Simulation summary

With r²SCAN, we obtain for Hf2TaWCr8 (space group P-4m2) a C33 of 338.0 GPa, a C44 of 96.55 GPa, a Poisson's ratio νH in the Hill approximation of 0.339, a polycrystalline P-wave velocity of 5.602 km s⁻¹, a transverse wave speed cT in a polycrystalline solid of 2.768 km s⁻¹ and a Debye temperature from elastic constants of 384.7 K.

Calculations on tetragonal Ac2CrAlO6 (space group P4/mmm, #123) with PBEsol (remark: not the ground state) yield a C33 of 365.3 GPa, a C44 of 126.4 GPa, a maximum atom-resolved spin moment of 2.386 μB, a Poisson's ratio νH in the Hill approximation of 0.242, a polycrystalline P-wave velocity of 6.376 km s⁻¹ and a transverse wave speed cT in a polycrystalline solid of 3.720 km s⁻¹.

Calculations on rhombohedral Ac2SeH4 (space group R-3m, #166) with HSE06 yield a C33 of 120.4 GPa, a C44 of 30.03 GPa, a Poisson's ratio νH in the Hill approximation of 0.243, a polycrystalline P-wave velocity of 4.023 km s⁻¹, a transverse wave speed cT in a polycrystalline solid of 2.343 km s⁻¹ and a Debye temperature from elastic constants of 299.9 K.

Calculations on hexagonal RbTlSc2Se4 (space group P-6m2, #187) (same cell size and shape as RbTlSc2S4) with GAM yield a C33 of 118.0 GPa, a C44 of 36.56 GPa, a Poisson's ratio νH in the Hill approximation of 0.297, a polycrystalline P-wave velocity of 4.271 km s⁻¹, a transverse wave speed cT in a polycrystalline solid of 2.296 km s⁻¹ and a Debye temperature from elastic constants of 261.8 K.

With PBEsol, we obtain for tetragonal Rb4KNaLi2Te4 (space group I-42m, #121) (same cell size and shape as Rb4NaAgLi2Te4) a C33 of 34.79 GPa, a C44 of 6.25 GPa, a Poisson's ratio νH in the Hill approximation of 0.351, a polycrystalline P-wave velocity of 3.086 km s⁻¹, a transverse wave speed cT in a polycrystalline solid of 1.479 km s⁻¹ and a Debye temperature from elastic constants of 154.8 K.

Calculations on β-Cr2N with r²SCAN yield a C33 of 432.6 GPa, a C44 of 176.8 GPa, a Poisson's ratio νH in the Hill approximation of 0.290, a polycrystalline P-wave velocity of 8.627 km s⁻¹, a transverse wave speed cT in a polycrystalline solid of 4.688 km s⁻¹ and a Debye temperature from elastic constants of 736.0 K.

With vdW-DF2, we obtain for tetragonal LaPt2Zn2 (space group I4/mmm, #139) a C33 of 121.6 GPa, a C44 of 23.70 GPa, a Poisson's ratio νH in the Hill approximation of 0.384, a polycrystalline P-wave velocity of 3.409 km s⁻¹, a transverse wave speed cT in a polycrystalline solid of 1.480 km s⁻¹ and a Debye temperature from elastic constants of 179.3 K.

Calculations on Fe2P-type Pt2Ge (space group P-62m) with r²SCAN yield a C33 of 212.7 GPa, a C44 of 73.68 GPa, a Poisson's ratio νH in the Hill approximation of 0.414, a polycrystalline P-wave velocity of 3.787 km s⁻¹, a transverse wave speed cT in a polycrystalline solid of 1.447 km s⁻¹ and a Debye temperature from elastic constants of 196.1 K.